DFT results

| compound | symmetry | lab value | functional | result |
|---|---|---|---|---|
| C3H7CdNO6 | Pna21 | - | r2SCAN+rVV10 shifted to the HSE06 gap | n (E ∥ a, λ = 589 nm) 1.60; refractive index n$_{b}$ at 589 nm 1.60; n$_{c}$(589 nm) 1.61 |
| Al$_{2}$MgI$_{8}$ | C2/m | - | r2SCAN+rVV10 shifted to the HSE06 gap | refractive index n$_{b}$ at 589 nm 2.02; index of refraction at 589 nm along a principal axis tilted 22° from a 2.08; refractive index at 589 nm at 20° to the c axis 2.09 |
| CsAg5Cl8 | P-1 | - | r2SCAN+rVV10 shifted to the HSE06 gap | RI at 589 nm (vibration direction 54° from b) 0.81; refractive index at 589 nm at 40° to the c axis 1.36; index of refraction at 589 nm along a principal axis tilted 34° from a 1.92 |
| Sr(N3)2 | Fddd | - | r2SCAN shifted to the HSE06 gap | n (E ∥ a, λ = 589 nm) 2.18; refractive index n$_{b}$ at 589 nm 1.99; n$_{c}$(589 nm) 1.51 |
| Sr3AlSb3 | Cmce | - | r2SCAN+rVV10 shifted to the HSE06 gap | n (E ∥ a, λ = 589 nm) 3.83; refractive index n$_{b}$ at 589 nm 3.77; n$_{c}$(589 nm) 3.64 |
| CaWO4 | P2/c | CaWO4 (I41/a): refractive index = 1.92 (single crystal, at 589 nm, in the basal plane, 298 K) | r2SCAN shifted to the HSE06 gap | refractive index n$_{b}$ at 589 nm 2.04; refractive index at 589 nm at 6° to the c axis 2.05; RI at 589 nm (almost normal to the bc plane) 2.16 |
| Cs2NaBi | Cmcm | - | r2SCAN+rVV10 shifted to the HSE06 gap | n (E ∥ a, λ = 589 nm) 2.70; refractive index n$_{b}$ at 589 nm 4.16; n$_{c}$(589 nm) 3.34 |
| Ga$_{2}$CuAgSe$_{4}$ | I-4 | - | r2SCAN shifted to the HSE06 gap | ordinary index n$_{o}$ at 589 nm (E ⊥ c) 3.10; n$_{c}$(589 nm) 3.00 |
| PuSeF | P2$_{1}$/m | - | r2SCAN shifted to the HSE06 gap | refractive index n for 589 nm light polarised normal to (001) 2.14; refractive index n$_{b}$ at 589 nm 2.35; n (E ∥ a, λ = 589 nm) 3.04 |
| PaLaLiN$_{3}$ | Cmcm | - | r2SCAN shifted to the HSE06 gap | n (E ∥ a, λ = 589 nm) 3.06; refractive index n$_{b}$ at 589 nm 2.84; n$_{c}$(589 nm) 2.72 |
| C$_{12}$H$_{11}$Cl$_{2}$MnN$_{5}$O | Cc | - | r2SCAN+rVV10 shifted to the HSE06 gap | refractive index n$_{b}$ at 589 nm 1.63; refractive index n for 589 nm light polarised normal to (001) 1.88; n (E ∥ a, λ = 589 nm) 2.10 |
| CeBaLiCl$_{6}$ | P-31c | - | r2SCAN+U shifted to the HSE06 gap | ordinary index n$_{o}$ at 589 nm (E ⊥ c) 1.62; n$_{c}$(589 nm) 1.61 |
| Ca3Cu3(PO4)4 | P21/c | - | r2SCAN shifted to the HSE06 gap | index of refraction at 589 nm along a principal axis tilted 12° from a 1.66; refractive index n$_{b}$ at 589 nm 1.72; refractive index at 589 nm at 16° to the c axis 1.76 |
| NbTiLa$_{2}$N$_{5}$ | Cmc2$_{1}$ | - | r2SCAN shifted to the HSE06 gap | n (E ∥ a, λ = 589 nm) 3.60; refractive index n$_{b}$ at 589 nm 3.33; n$_{c}$(589 nm) 3.17 |
| C15H10ClNO2 | P-1 | - | r2SCAN+rVV10 shifted to the HSE06 gap | index of refraction at 589 nm along a principal axis tilted 4° from a 1.72; refractive index at 589 nm at 41° to the c axis 1.85; RI at 589 nm (vibration direction 34° from b) 2.20 |
| Al$_{2}$CaSiN$_{4}$ | Pmn2$_{1}$ | - | r2SCAN shifted to the HSE06 gap | n (E ∥ a, λ = 589 nm) 2.10; refractive index n$_{b}$ at 589 nm 2.09; n$_{c}$(589 nm) 2.07 |